DFT results

Calculations on HfRhPdGa in #216 with r²SCAN yield a bare Drude plasma energy of 4.71 eV, an energy of the lowest-lying plasmon of 14.64 eV, an absorptance averaged over the solar spectrum in the opaque limit of 47 %, a fraction of daylight transmitted by a 10-nm-thick film of 41 % and an absorptive part ε2 of the interband dielectric function averaged from 800 to 2500 nm of 26.

Calculations on Zr₆P₅ in #12 with r²SCAN yield a bare Drude plasma energy of 2.76 eV, a lowest of the three principal unscreened plasma energies of 2.66 eV, an energy of the lowest-lying plasmon of 18.44 eV, a plasmonic quality factor −ε1/ε2 at 633 nm of 0.26, an absorptance averaged over the solar spectrum in the opaque limit of 43 % and a fraction of daylight transmitted by a 10-nm-thick film of 29 %.

Calculations on HfZrInC in #164 with r²SCAN yield a bare Drude plasma energy of 3.98 eV, a lowest of the three principal unscreened plasma energies of 1.85 eV, an energy of the lowest-lying plasmon of 14.97 eV, an absorptance averaged over the solar spectrum in the opaque limit of 48 %, a fraction of daylight transmitted by a 10-nm-thick film of 25 % and a spectral width of the indefinite-permittivity range of 0.00 eV.

Calculations on Am₂Bi in #139 with r2SCAN+rVV10 yield a bare Drude plasma energy of 2.24 eV, a lowest of the three principal unscreened plasma energies of 1.14 eV, an energy of the lowest-lying plasmon of 10.92 eV, an absorptance averaged over the solar spectrum in the opaque limit of 58 %, a fraction of daylight transmitted by a 10-nm-thick film of 41 % and a spectral width of the indefinite-permittivity range of 0.00 eV.